Computed values

Compound  Symmetry  Functional  Resistivity times mean free path along worst axis [×10⁻¹⁶ Ω m²]
YAuGa₂  Cmcm  r2SCAN meta-GGA  24.5
CaLa₂HfP₄  P2/m  r2SCAN meta-GGA  118
ZrTi₄Co  C2/m  r2SCAN meta-GGA  42.3
Ag₃Zn₂  Immm  r2SCAN meta-GGA  12.1
LaRhZn  P6̄2m  r2SCAN meta-GGA  21.7
Y₂Au₃Al₅  Ibam  r2SCAN meta-GGA  22.3
GaSnSe₂  I4/mcm  r2SCAN+rVV10  41.1
AgIn₆Ga₂  C2/m  r2SCAN meta-GGA  17.0